| Crystal | Symmetry | Method | Result |
|---|---|---|---|
| CrCo₁₄Ni | P4/mmm | r2SCAN | occupation n_3d per Cr atom 5.0; centroid of the occupied Cr 3d PDOS (E_F = 0) -3.03 eV; occupation n_3d per Co atom 7.8; centroid of the occupied Co 3d PDOS (E_F = 0) -2.97 eV; occupation n_3d per Ni atom 8.8; centroid of the occupied Ni 3d PDOS (E_F = 0) -2.38 eV |
| triiron phosphide (Fe₃P) | I4̄ | r2SCAN | iron 3d density of states at the Fermi energy per eV per iron atom 0.52; phosphorus 3p density of states at the Fermi energy per eV per phosphorus atom 0.18 |